DFT results

BaSrAsI (space group R3m, No. 160) (+1.6% (11-20) biaxial strain) was studied in hybrid DFT (HSE06), where its calculated Eg^dir equals 2.096 eV, its strain energy per atom equals 3.116 meV per atom and its mean in-plane normal stress in the tension-positive convention equals 0.777 GPa. Within LAK, Mg3MoP4 (space group Pmn21, No. 31) (+1% strain applied along the [100] axis) is found to have a calculated Eg^dir of 1.319 eV. Within revM06, La2GeMoO8 (space group I-4, No. 82) (+2.4% (001) biaxial strain, out-of-plane dimension fixed) is found to have a calculated Eg^dir of 6.059 eV. InSbS4 (space group P2/m, No. 10) (under uniaxial strain of -1.5% in the [010] direction, other dimensions fixed) was studied in r2SCAN0, where its calculated Eg^dir equals 2.487 eV.